First-principles data

Task: estimate the PBEsol on HSE06 geometries result for Caᵢ in diamond cubic Si (charge +1, spin 1/2, about C3v symmetry, nucleus: Si with 4 Si at 2.35 to 2.36 Å, 8.07 Å from the atom with the most spin, mean of 6 alike) (remark: probably depends on the cell's size; the isotropic part lacks core polarization).
Answer: Si-29 contact hyperfine constant -15.4 MHz and anisotropic ²⁹Si hyperfine constant b (A∥ = a + 2b) -0.13 MHz

Q: What does PBE0-D3(BJ)//ωB97X-D3(BJ) give for the gas-phase dissociative electron attachment e⁻ + Zn(OH)(hfac) → Zn(OH) + hfac⁻ (hfac: hexafluoroacetylacetonato) (remark: not checked against measurements)?
A: The thermodynamic energy threshold E_thr at 0 K is 0.20 eV.

Task: estimate the DFT (PBEsol) result for (Ca, Hf)-codoped w-GaN with Ca on 16.7% and Hf on 16.7% of cation sites (zero stress, one Ga₃₂Ca₈Hf₈N₄₈ special quasirandom structure (SQS)) (remark: the same calculation in r2SCAN+rVV10 missed its lab check).
Answer: high-frequency relative permittivity ε_∞ perpendicular to c 6.33 and ion-clamped dielectric constant parallel to c 6.49

Task: estimate the DFT (PBEsol) result for a single Ru adatom on the Ru_0.75In_0.25 surface alloy on Ru(0001) (alloyed in the top layer only) (remark: the added element's arrangement is assumed).
Answer: shortest distance to an Ru atom at the most stable adsorption site 2.35 angstrom, perpendicular height over the clean surface's highest atom, in the most favorable site 0.97 angstrom, net Bader charge at the lowest-energy adsorption site -0.15 e and absolute value of the Hirshfeld-projected spin moment on the adatom, most stable site 0.00 μB

Q: What does r²SCAN ΔSCF on r²SCAN+rVV10 geometries give for a Cl atom (bonded to Hf, and to In of the surface) of intact adsorbed HfCl4 on bare a-InGaZnO₄ surface (adsorbate coverage of 0.86 per nm²) (remark: not checked against measurements; one small patch, and a learned potential made the glass)?
A: The ΔBE(Cl 2p3/2) vs. Cl bonded to Hf in HfCl₄(g) is -1.29 eV, the Cl 2p3/2 initial-state shift vs. Hf-bound Cl in HfCl₄(g) is 0.07 eV and the screening contribution to the Cl 2p3/2 binding energy shift with respect to Cl bound to Hf in gaseous HfCl₄ is -1.36 eV.

Task: estimate the HSE06-D3(BJ)//r²SCAN+rVV10 result for the ligand transfer O* + NbCl5 → O-NbCl4* + Cl*, which hands Cl to a top Al atom (originally bonded to 3 O) on clean α-Al₂O₃(0001) surface (cell area 1.37 nm²) (remark: not checked against measurements).
Answer: adsorption energy before reaction (negative if bound) -3.29 eV, reaction energy referenced to the separated reactants -3.80 eV and energy of reaction at the most stable site found, referenced to the separated reactants -4.33 eV

Q: What does rev-vdW-DF2 give for solid CCl3F3Si (SMILES FC(F)(F)[Si](Cl)(Cl)Cl) (molecular solid, C2/m, 2 f.u. per primitive cell) (remark: this method missed its lab check on differences between like compounds; this functional's sublimation energies depend on the pseudopotentials)?
A: The sublimation energy excluding zero-point and thermal contributions is 49.3 kJ/mol, the molar enthalpy of sublimation at T = 298 K is 44.4 kJ/mol, the cohesive energy of the crystal relative to unrelaxed molecules is 49.4 kJ/mol and the monomer relaxation energy E(optimized) − E(crystal geometry) is -0.1 kJ/mol.

Q: What does r²SCAN+rVV10 give for bis(tert-butylimido)bis(dimethylamido)molybdenum adsorbed on amorphous SiO2 with 4.1 OH per nm² (1.45 nm² cell) (remark: one patch of a glass that a learned potential made; the slab has a lower form)?
A: The change in surface dipole moment per simulation cell upon adsorption (positive when its positive end faces outward) is 0.58 e Å, the vibrational zero-point term in the adsorption energy is 0.07 eV and the harmonic ΔS of adsorption at 250 °C and 1 bar is -255 J/(mol K).